Calculated properties

reaction Mo(CH2CHCH2)Cp(CO)2* + O* → Mo(CH2CHCH2)Cp(CO)* + CO2* on Mo(110) precovered with 4.6 O per nm², slab area 1.75 × 10⁻¹⁴ cm² per cell
functional: optB88-vdW//rev-vdW-DF2
remark: the same calculation in rev-vdW-DF2 missed its lab check on clean surfaces' barriers; the barrier may be too high, as the path starts above the reactants' lowest state; the clean surface's cell may differ in width
ΔETS relative to the clean surface (gas-phase reference for both): 1.34 eV

NH3* → NH2* + H* on Ru(10-15) with 1.2 chd per nm², 1.69 nm² cell, chd: 1,3-cyclohexadiene
functional: rev-vdW-DF2
remark: this method missed its lab check on clean surfaces' barriers; the clean surface's cell may differ in width
ΔETS relative to the clean surface (gas-phase reference for both): 0.34 eV

surface reaction H2O(ads) → OH(ads) + H(ads) on Cp-covered Ir(111) (1.9 Cp nm⁻²), slab area 1.61 × 10⁻¹⁴ cm² per cell
functional: RPBE//rev-vdW-DF2
remark: the layer has a lower arrangement that the search missed; counts from the reactant's rearranged layer; the top may be too high, as its layer is in a higher form than the reactant's; it binds differently on the clean surface; the clean surface's cell may differ in width
ΔETS relative to the clean surface (gas-phase reference for both): 0.00 eV

surface reaction AlI3* → AlI2* + I* over Al3Sc(111) (Al/Sc termination) at an acac coverage of 2.5 per nm², 2.03 nm² cell, acac: acetylacetonate
functional: r2SCAN+rVV10//rev-vdW-DF2
remark: the same calculation in rev-vdW-DF2 missed its lab check on clean surfaces' barriers; the layer rearranges into a higher form than its reference, and a lower one may exist; the clean surface's cell may differ in width
ΔETS relative to the clean surface (gas-phase reference for both): 0.73 eV

Al(CH3)2Cl* dissociation to Al(CH3)Cl* and CH3* on the Al-terminated RuAl(100) surface at a precoverage of 13.0 F nm⁻², slab area 1.07 × 10⁻¹⁴ cm² per cell
functional: r2SCAN+rVV10//rev-vdW-DF2
remark: the same calculation in rev-vdW-DF2 missed its lab check on clean surfaces' barriers; the barrier may be too high, as the path starts above the reactants' lowest state; the surface itself rearranges; the layer rearranges into a higher form than its reference, and a lower one may exist; it binds differently on the clean surface
ΔETS relative to the clean surface (gas-phase reference for both): -0.09 eV

reaction Rh(CH2CHCH2)(CO)2* → Rh(CH2CHCH2)(CO)* + CO* on Si-terminated MnP-type RhSi(011) (axes b < a < c) precovered with 7.6 Cl per nm², slab area 1.58 × 10⁻¹⁴ cm² per cell
functional: optB88-vdW//rev-vdW-DF2
remark: the same calculation in rev-vdW-DF2 missed its lab check on clean surfaces' barriers; the layer rearranges into a higher form than its reference, and a lower one may exist; the clean surface's value is doubtful
ΔETS relative to the clean surface (gas-phase reference for both): 1.37 eV

reaction Rh(MeCp)(chd)* + O* → Rh(cyclo[CH2CHCHCHCHCH])(MeCp)* + OH* on Rh(211) precovered with 7.9 O per nm², 1.78 nm² cell, chd: 1,3-cyclohexadiene
functional: optB88-vdW//rev-vdW-DF2
remark: the same calculation in rev-vdW-DF2 missed its lab check on clean surfaces' barriers; the layer rearranges into a higher form than its reference, and a lower one may exist; it binds differently on the clean surface; the clean surface's cell may differ in width
ΔETS relative to the clean surface (gas-phase reference for both): 2.50 eV

the reaction Si2H6* → 2 SiH3* on Si-terminated Mo3Si(110) precovered with 7.4 Br per nm², 1.35 nm² cell
functional: RPBE//rev-vdW-DF2
remark: the saddle has no imaginary mode on a rigid slab; the layer rearranges into a higher form than its reference, and a lower one may exist; the saddle is mainly another motion than the bond's breaking; it binds differently on the clean surface; the clean surface's value is doubtful
ΔETS relative to the clean surface (gas-phase reference for both): 5.47 eV